## interface between Pd(111) and β-YF3-type YF₃(111)
r2SCAN+rVV10 with HSE06 band edges results
Schottky barrier height for electrons: 4.87 eV

## interface between Ag(111) and zircon-type HfSiO₄(100)
r2SCAN+rVV10 with HSE06 band edges results
Schottky barrier height for electrons: 2.48 eV